Computed values

At the GGA-PBEsol level, Mg2CdO3 (I4/mmm, tetragonal) shows a volume of 11 A^3/atom. At the r²SCAN+D3(BJ)-ATM level, CrB-type yttrium monosilicide (Cmcm, orthorhombic) (+1.6% uniaxial strain along [100]) shows an electronic density of states near the Fermi level (within about 0.2 eV) of 0.471 states/eV per atom, a mean carrier speed at the Fermi energy of 4.804 10⁵ m/s, an energy relative to the unstrained structure of 2.505 meV atom⁻¹ and an applied uniaxial stress (σ > 0 for tension) of 2.341 GPa. According to r²SCAN, Sc2RuP (Amm2, orthorhombic) has an electronic density of states near the Fermi level (within about 0.2 eV) of 0.575 states/eV per atom, a mean carrier speed at the Fermi energy of 3.176 10⁵ m/s, a direction-averaged ωp of 3.157 eV and a product of resistivity and electron mean free path, averaged over directions of 18.20 10⁻¹⁶ Ω m². At the r²SCAN level, MgTi3N (Pm-3m) shows a volume of 15 A^3/atom.